crystal	system	functional	on-site IFC of Na (isotropic) [eV/Å²]
magnesium monoxide	interstitial Na atom (Na_i), net charge +1 e	hybrid DFT (HSE06)	19.1